Simulation summary

crystal  system  functional  remark  result
Co(Me-amd)2/HCHO thermal ALD of Co on Co(0001)  doses: 10 Pa for 2 s then 100 Pa for 10 s, with 5 s purges, Me-amd: N,N'-dimethylacetamidinate  a mean-field microkinetic model on optB88-vdW//rev-vdW-DF2 (worse than guessing on published processes)  this model missed its lab check; the model has no sink for the precursor's carbon, so any that stays limits growth; saturation is unsure, as dense layers rebuild the surface; self-limited growth, with solid C favoured  net Co deposition per ALD cycle at 400 °C 0.80 atoms/nm²
thermal ALD of CoSi$_{2}$ on Co/Si-terminated CoSi$_{2}$(110) from Co(Me-amd)2, then SiCl$_{4}$, then H$_{2}$  doses: 10 Pa for 2 s then 100 Pa for 10 s then 100 Pa for 10 s, with 5 s purges, Me-amd: N,N'-dimethylacetamidinate  a mean-field microkinetic model on optB88-vdW//rev-vdW-DF2 (worse than guessing on published processes)  this model missed its lab check; the model has no sink for the precursor's carbon, so any that stays limits growth; no growth of CoSi2, with solid Si3N4 favoured; that may be false, as this functional puts deposition too far uphill  net Co deposition per ALD cycle at 100 °C 0.0082 atoms/nm²; net Si deposition per ALD cycle at 100 °C 0.00 atoms/nm²
thermal ALD of CoSi on Co/Si-terminated CoSi(100) from Co(iPr-amd)2, then SiHCl3, then H2  doses: 10 Pa for 2 s then 100 Pa for 10 s then 100 Pa for 10 s, with 5 s purges, iPr-amd: N,N'-diisopropylacetamidinate  a mean-field microkinetic model on optB88-vdW//rev-vdW-DF2 (worse than guessing on published processes)  this model missed its lab check; growth from the precursor alone may be false; the precursor already loosens a ligand as it lands; the model has no sink for the precursor's carbon, so any that stays limits growth; some by-products' volatility is assumed; self-limited growth, with solid Si3N4 favoured  net Co deposition per ALD cycle at 200 °C 0.88 atoms/nm²; net Si deposition per ALD cycle at 200 °C 0.89 atoms/nm²